Computed values

1. orthorhombic O8Si2SnTi in Pmmm, No. 47: r2SCAN mean separation ⟨d⟩ between tin and its 6 closest neighbors 1.987 Å
2. triclinic S2SeSnTe3Ti2 in P1, No. 1: r2SCAN+D3(BJ) mean separation ⟨d⟩ between tin and its 6 closest neighbors 2.801 Å
3. YAgSnPbS4 in P2/m: r2SCAN mean separation ⟨d⟩ between tin and its 6 closest neighbors 2.897 Å, mean separation ⟨d⟩ between lead and its 6 closest neighbors 2.977 Å
4. Ti8Ge4AlSnPb2 in C2/m: r2SCAN mean separation ⟨d⟩ between tin and its 6 closest neighbors 2.901 Å, mean separation ⟨d⟩ between aluminum and its 6 closest neighbors 2.877 Å